First-principles data

With B2GP-PLYP-D3(BJ)//ωB97X-D3(BJ), we obtain for the gas-phase dissociative ionization e⁻ + ZnH(NEtMe) → Zn(NEtMe)⁺ + H + 2 e⁻ (remark: not checked against measurements) an E$_{th}$ (thermochemical, 0 K) of 10.58 eV.
With ωB97M-V//ωB97X-D3(BJ), we obtain for the electron-impact fragmentation of NiI$_2$ gas into the cation NiI⁺ and the atomic anion I⁻ (remark: not checked against measurements; a ground state's spin is unsure) an E$_{th}$ (thermochemical, 0 K) of 7.89 eV.
With B2GP-PLYP-D3(BJ)//ωB97X-D3(BJ), we obtain for the B(SiH$_3$)$_2$⁻ + SiH$_3$ channel of dissociative attachment to B(SiH$_3$)$_3$ in the gas phase (remark: not checked against measurements) an E$_{th}$ (thermochemical, 0 K) of 1.94 eV.
With r2SCAN-D4//ωB97X-D3(BJ), we obtain for the gas-phase dipolar dissociation e⁻ + InH$_3$(C$_2$H$_4$) → InH$_3$⁻ + C$_2$H$_4$⁺ + e⁻ (remark: not checked against measurements) an E$_{th}$ (thermochemical, 0 K) of 9.87 eV.
With CCSD(T)//ωB97X-D3(BJ), we obtain for the WO(NH$_2$)⁻ + NH$_2$ channel of dissociative attachment to WO(NH$_2$)$_2$ in the gas phase (remark: not checked against measurements; some of this molecule's thresholds have a large triples correction; a ground state's spin is unsure) an E$_{th}$ (thermochemical, 0 K) of 3.31 eV.
With PBE0-D3(BJ)//ωB97X-D3(BJ), we obtain for the gas-phase EI fragmentation TiH$_2$F$_2$ + e⁻ → [TiHF$_2$]⁺ + H + 2e⁻ (remark: not checked against measurements) an E$_{th}$ (thermochemical, 0 K) of 11.26 eV.
Calculations on the gas-phase dissociative ionization e⁻ + AlH2(NMe2) → AlH2⁺ + NMe2 + 2 e⁻ with r2SCAN-D4//ωB97X-D3(BJ) (remark: not checked against measurements) yield an E$_{th}$ (thermochemical, 0 K) of 11.05 eV.
With r2SCAN-D4//ωB97X-D3(BJ), we obtain for the gas-phase dissociative ionization e⁻ + Ir(allyl)(CO)2 → Ir(allyl)(CO) + CO⁺ + 2 e⁻ (remark: not checked against measurements) an E$_{th}$ (thermochemical, 0 K) of 16.63 eV.
Calculations on the gas-phase electron-impact dissociative ionization ReO$_3$Br + e⁻ → Br⁺ + ReO$_3$ + 2e⁻ with r2SCAN-D4//ωB97X-D3(BJ) (remark: not checked against measurements) yield an E$_{th}$ (thermochemical, 0 K) of 15.62 eV.
With PBE0-D3(BJ)//ωB97X-D3(BJ), we obtain for the gas-phase dissociative electron attachment e⁻ + Si(O)Me2 → Si(O)Me⁻ + CH3 (remark: not checked against measurements) an E$_{th}$ (thermochemical, 0 K) of 1.78 eV.
Calculations on the gas-phase dissociative ionization e⁻ + tBuOH → (CH3)2COH⁺ + CH3 + 2 e⁻ (parent molecule: tert-butanol) with r2SCAN-D4//ωB97X-D3(BJ) yield an E$_{th}$ (thermochemical, 0 K) of 9.41 eV.
With CCSD(T)//ωB97X-D3(BJ), we obtain for the gas-phase dissociative ionization e⁻ + GeH2(OMe)2 → GeH2(OMe) + OCH3⁺ (rearranged) + 2 e⁻ (remark: not checked against measurements) an E$_{th}$ (thermochemical, 0 K) of 11.16 eV.
With B2GP-PLYP-D3(BJ)//ωB97X-D3(BJ), we obtain for the gas-phase dissociative ionization e⁻ + MeNH2 → CH2NH2⁺ + H + 2 e⁻ (parent molecule: methylamine) (remark: this method's mean absolute error is over its lab check's limit) an E$_{th}$ (thermochemical, 0 K) of 10.08 eV.
With ωB97M-V//ωB97X-D3(BJ), we obtain for the electron-impact fragmentation of IrHCl gas into the cation IrH⁺ and the atomic anion Cl⁻ (remark: not checked against measurements) an E$_{th}$ (thermochemical, 0 K) of 8.63 eV.
Calculations on Cl⁻ production by DEA to gas-phase SnCl(OH) with Sn(OH) as the neutral fragment with CCSD(T)//ωB97X-D3(BJ) (remark: not checked against measurements) yield an E$_{th}$ (thermochemical, 0 K) of 0.60 eV.
Calculations on dissociative ionization of gaseous SnF(OH)$_2$ by electron impact to give SnF(OH) + OH⁺ + 2 e⁻ with CCSD(T)//ωB97X-D3(BJ) (remark: not checked against measurements) yield an E$_{th}$ (thermochemical, 0 K) of 14.58 eV.
Calculations on Cl⁻ production by DEA to gas-phase MoSCl with MoS as the neutral fragment with B2GP-PLYP-D3(BJ)//ωB97X-D3(BJ) (remark: not checked against measurements) yield an E$_{th}$ (thermochemical, 0 K) of 1.06 eV.
With ωB97M-V//ωB97X-D3(BJ), we obtain for the gas-phase dissociative ionization e⁻ + GeCl3(dmae) → GeCl3 + dmae⁺ (rearranged) + 2 e⁻ (dmae: 2-dimethylaminoethoxo) (remark: not checked against measurements) an E$_{th}$ (thermochemical, 0 K) of 8.61 eV.
Calculations on the gas-phase ion-pair formation e⁻ + Si(OEt) → Si⁻ + OEt⁺ (rearranged) + e⁻ with r2SCAN-D4//ωB97X-D3(BJ) (remark: not checked against measurements) yield an E$_{th}$ (thermochemical, 0 K) of 9.27 eV.
With PBE0-D3(BJ)//ωB97X-D3(BJ), we obtain for the gas-phase ion-pair formation e⁻ + SiHMe2 → SiMe2⁺ + H⁻ + e⁻ (remark: not checked against measurements) an E$_{th}$ (thermochemical, 0 K) of 9.87 eV.
Calculations on dissociative ionization of gaseous SnCl$_4$(PH$_3$) to SnCl$_4$⁺ + PH$_3$ + 2e⁻ by electron impact with ωB97M-V//ωB97X-D3(BJ) (remark: not checked against measurements) yield an E$_{th}$ (thermochemical, 0 K) of 11.32 eV.
With ωB97M-V//ωB97X-D3(BJ), we obtain for the gas-phase ion-pair formation e⁻ + MoMeCl3 → MoCl3⁻ + CH3⁺ + e⁻ (remark: not checked against measurements) an E$_{th}$ (thermochemical, 0 K) of 9.44 eV.
Calculations on the gas-phase dissociative ionization e⁻ + AsCl2(NCO) → AsCl2 + NCO⁺ + 2 e⁻ with ωB97M-V//ωB97X-D3(BJ) (remark: not checked against measurements) yield an E$_{th}$ (thermochemical, 0 K) of 14.89 eV.
With PBE0-D3(BJ)//ωB97X-D3(BJ), we obtain for the gas-phase dissociative ionization e⁻ + SnMe3 → SnMe2⁺ + CH3 + 2 e⁻ (remark: not checked against measurements) an E$_{th}$ (thermochemical, 0 K) of 9.26 eV.